{"compound": "diamond cubic Si", "space_group": "Fd-3m, no. 227", "system": "V_Si–S_Si center, charge -1, spin 1/2, about Cs symmetry, nucleus: S with 3 Si at 2.31 Å, part of the defect, 3.76 Å from the atom with the most spin", "method": "HSE06", "remark": "sensitive to the k-mesh", "CQ(³³S) [MHz]": 23.8, "asymmetry parameter η": 0.01, "site spin magnetisation (Voronoi-cell integration) [electrons]": 0.008, "net p-electron spin within the atom's projector augmented-wave sphere [electrons]": 0.001, "d-orbital spin population in the atom's PAW sphere [electrons]": 0.001}
{"compound": "amorphous Al2O3 on an amorphous SiO2 substrate", "system": "O atom (bonded to 2 Al at 1.73 to 1.74 Å with an angle of 104°; 5.4 Å into the amorphous Al2O3 from the interface) in a stack", "method": "r2SCAN ΔSCF on HSE06 geometries", "remark": "atoms' shifts narrowly missed their lab check; one small model of the interface", "EB − ⟨EB⟩ for O 1s (average taken inside the amorphous Al2O3) [eV]": -1.05}
{"compound": "Si dangling bond (backed by three N) with added H near the interface of SiO2 on Si3N4 (model 2)", "system": "in the amorphous Si3N4, 2.4 Å away from interface 2", "method": "HSE06", "remark": "one site in one model; a lower structure may be missing; not checked against measurements", "passivation reaction energy at the midgap Fermi level of amorphous Si3N4, chemical potential set by H2 molecules (negative if exothermic) [eV]": -1.81}
{"compound": "two-atom system of uncharged Be and Xe in free space", "system": "lowest electronic state obtained, classical binary collision, repulsive part of the potential only, energy in the centre-of-mass frame", "method": "scalar-relativistic CCSD(T)", "remark": "not checked against measurements; less sure, as one determinant describes the pair poorly", "σm at 1000 eV [Å²]": 0.641, "σm at 3000 eV [Å²]": 0.259}
{"compound": "a-In–Ga–Zn–O with cation ratio In:Ga:Zn = 1:1:4", "system": "Ga atom (bonded to 4 O at 1.80 to 1.85 Å), quenched sample no. 1, free of defects", "method": "LAK on r2SCAN geometries", "remark": "such values missed their lab check; a learned potential made the glass", "C_Q (e²qQ/h) of ⁷¹Ga [MHz]": -14.6}
{"compound": "reaction NH3* + O* → NH2* + OH* on the Al/Sc-terminated Al3Sc(111) surface", "method": "rev-vdW-DF2", "remark": "this method missed its lab check", "transition-state energy relative to the separately adsorbed reactants [eV]": 1.21}
{"compound": "Zr4CuP (zirconium copper phosphide)", "space_group": "P4/mcc, no. 124", "system": "r2SCAN-relaxed structure", "method": "r2SCAN + spin-orbit coupling + Boltzmann transport with a constant mean free path", "remark": "the same calculation in r2SCAN missed its lab check", "ordinary Hall coefficient R0 at 295 K in a weak field parallel to a (negative for electron-like carriers) [×10⁻¹⁰ m³/C]": 1.63, "ordinary weak-field Hall coefficient at 295 K with the field along the c axis (negative for electron-like carriers) [×10⁻¹⁰ m³/C]": 1.09, "directionally averaged low-field Hall coefficient R0 at T = 295 K [×10⁻¹⁰ m³/C]": 1.45}
{"compound": "a-C:H with 36 at.% H (modeled as C96H54)", "system": "one HF molecule, at one cell's bottleneck, in a ring of 21 C atoms, centred 1.37 Å from the nearest atom of the undisturbed glass, closest contact H to H 1.56 Å, at the transition state", "method": "r2SCAN+rVV10", "remark": "the glass is a bond-switching model", "harmonic wavenumber ν̃ of the highest-frequency guest mode in a rigid glass matrix [1/cm]": 3410, "harmonic vibrational frequency of the guest's 2nd highest mode with the glass atoms frozen [1/cm]": 660, "3rd highest harmonic normal-mode frequency of the gas species with the glass network fixed [1/cm]": 530, "4th highest harmonic frequency of the guest (host atoms fixed) [1/cm]": 300, "5th highest harmonic frequency of the guest (host atoms fixed) [1/cm]": 170}